Computed values

According to DFT-PBE, a (100)-oriented surface of In$_3$P$_2$As (space group Imm2) (8.4 Å film) has an ionization potential of 5.0 eV.
At the DFT-PBEsol level, a (001)-oriented surface of yttrium niobate (space group P2/c) (10.5 Å film) shows a conduction band minimum below the vacuum level of 3.7 eV.
At the DFT-r2SCAN level, a (100) film of MnAlGe (about 10 Å thick, with Fe for the outermost Mn) shows a net magnetization of 0.8 μB per atom.
At the DFT (LDA) level, a (110)-oriented surface of InAlP$_2$ (space group Pmc2$_1$) (10.4 Å film) (remark: doubtful: it includes the strain energy of another functional's geometry) shows a surface energy of 0.8 J m⁻².